Computed values

Calculations on AgCsTe<sub>3</sub>Y (Cmcm, orthorhombic) with optB86b-vdW yield a cell volume per atom of 34.9 Å^3/atom.
Calculations on WMn3B4 (P21/m) with DFT (r2SCAN) yield a cell volume per atom of 9.1 Å^3/atom.
With r2SCAN+rVV10, we obtain for RbCuTeS3 (Pbca) a cell volume per atom of 25.0 Å^3/atom.
With vdW-DF-cx, we obtain for RhSr<sub>3</sub> (C2/m, monoclinic) a cell volume per atom of 39.9 Å^3/atom.